{"formula": "HfO2, polar orthorhombic phase (Pca21)", "case": "stress-free, uniform polarization reversal with oxygen crossing the cation planes, through Pbcm", "xc": "r2SCAN", "remark": "not checked against measurements", "transition-state energy for polarization switching, relative to the initial polar state [meV per formula unit]": 182.0, "P_s along c (ΔP/2) [μC cm⁻²]": 69.3}
{"formula": "La-substituted wurtzite Al0.75Sc0.25N (16.7% cation-site substitution)", "case": "(0001) epitaxial film, -2% biaxial strain, alloy modeled by one Al28Sc12La8N48 SQS, polarization reversal of 48 formula units along the lowest path found without constraints", "xc": "r2SCAN+rVV10", "remark": "not checked against measurements; the path passes a structure below both polar states", "transition-state energy for polarization switching, relative to the initial polar state [meV per formula unit]": 25.1}
{"formula": "polar orthorhombic (Pca21) Hf0.5Zr0.5O2 with Ga on 6.25% of the cation sites and F on 3.12% of the anion sites", "case": "zero stress, one Hf15Zr15Ga2O62F2 SQS supercell, coherent switching, oxygen moving across the cation planes, Pbcm pathway", "xc": "LDA", "remark": "not checked against measurements", "transition-state energy for polarization switching, relative to the initial polar state [meV per formula unit]": 132.5, "energy of the polarization-reversed state with respect to the starting state, for a fixed dopant arrangement [meV per formula unit]": -0.6, "P_s along c (ΔP/2) [μC cm⁻²]": 69.6}
{"formula": "polar orthorhombic Pca2_1 phase of ZrO2 with 12.5% of its cations replaced by Y plane by plane in adjacent planes normal to its a axis and 3.12% of its O sites vacant for charge compensation", "case": "shift-across path via Pbcm (O crosses the cation planes), homogeneous reversal, Zr28Y4O62 cell, zero stress", "xc": "PBEsol", "remark": "not checked against measurements; the polar phase is strongly distorted; includes an atom's hop to another site", "transition-state energy for polarization switching, relative to the initial polar state [meV per formula unit]": 146.5, "energy of the polarization-reversed state with respect to the starting state, for a fixed dopant arrangement [meV per formula unit]": 13.0, "P_s along c (ΔP/2) [μC cm⁻²]": 68.1}